Simulation summary

LiNbO3-type lithium tantalate, tantalum-site strontium
functional: r2SCAN meta-GGA
remark: this charge state isn't settled
nearest-neighbor Sr-O distance (charge state +3): 2.31 angstrom
Sr dopant offset from the lattice site at q = +3: 0.49 angstrom
nearest-neighbor Sr-O distance (charge state +1): 2.30 angstrom
Sr dopant offset from the lattice site at q = +1: 0.34 angstrom
nearest-neighbor Sr-O distance (charge state -2): 2.26 angstrom
Sr dopant offset from the lattice site at q = -2: 0.22 angstrom

tetragonal hafnium silicate (HfSiO₄) (space group I4₁/amd, no. 141), silicon-site strontium
functional: DD-RSH-CAM
remark: this charge state isn't settled
nearest-neighbor Sr-O distance (charge state +4): 2.36 angstrom
Sr dopant offset from the lattice site at q = +4: 1.06 angstrom
nearest-neighbor Sr-O distance (charge state +3): 2.27 angstrom
Sr dopant offset from the lattice site at q = +3: 0.94 angstrom
nearest-neighbor Sr-O distance (charge state +2): 2.26 angstrom
Sr dopant offset from the lattice site at q = +2: 0.79 angstrom

rhombohedral indium gallium zinc oxide (ZnInGaO₄) (space group R3m, no. 160), gallium-site strontium
functional: r2SCAN meta-GGA
nearest-neighbor Sr-O distance (charge state +1): 2.27 angstrom
Sr dopant offset from the lattice site at q = +1: 0.41 angstrom